Cs4IF3 [Pm-3m]
functional: DFT-PBEsol
remark: doubtful: the cell and its end members may not have kept one structure
energy relative to the composition-weighted average of CsF and CsI in their Fm-3m forms: 246.7 meV/atom